Computed values

Calculations on the point defect V_{Cs}^{0} (next to 2 Br, 3 Cl and 1 H) in BrCl2Cs4H (space group P2/m, no. 10) (32-site supercell, all Δμ = 0 relative to the elemental phases) with PET-OMat-S (machine-learned potential) yield a ΔEf of 2.26 eV.

Calculations on the (110) facet of AuCsTe3U (space group Cmcm, no. 63) (film 12.5 angstroms in thickness) with r2SCAN yield a maximum local spin moment of 2.264 μ_B.

Calculations on the point defect Au_{Pd} (site 2 of 2) in palladium(II) diphosphate (space group C2/c, no. 15) (1 out of 8) with HSE06 yield a computed width of the largest electronic gap close to EF of 2.253 eV, a computed HOMO-LUMO energy gap ΔEHL of 2.253 eV, a net spin magnetisation per cell of 1 μ_B and a maximum local spin moment of 0.600 μ_B.

Calculations on the (11-20) facet of Co2NiPd (space group P-6m2, no. 187) (film 7.7 angstroms in thickness) with PBEsol yield a vacuum work function of 4.61 eV.

With r2SCAN, we obtain for the point defect Sb_{Te} (4-fold site) in AlCsTe2 (space group C2, no. 5) (1 out of 16) a net spin magnetisation per cell of 1.001 μ_B and a maximum local spin moment of 0.308 μ_B.

Calculations on Al8NbNiTa2 (space group Fmmm, no. 69) with r2SCAN yield a crystal density of 6.551 g cm⁻³, a ⟨dNN⟩ of 2.696 angstrom, a lattice parameter a of 7.881 angstrom, a cell parameter along the b axis of 7.890 angstrom, a cell length c of 23.78 angstrom and a mean nearest-neighbour (NN) distance of niobium for a coordination number of 12 of 2.798 angstrom.

Calculations on the point defect La_{Y}^{0} (site 1 of 2) in LaPd12Y3 (space group P4/mmm, no. 123) (supercell size: 32 atoms) with r2SCAN+SOC yield a mean density of states in a window of roughly ±0.4 eV centred on EF of 0.383 states/eV per atom.

Calculations on the (101) facet of AlRh5Ti4 (space group P4/mmm, no. 123) (film 11.5 angstroms in thickness) with N12 (remark: doubtful: it includes the strain energy of another functional's geometry) yield a surface energy σ of 2.44 J/m².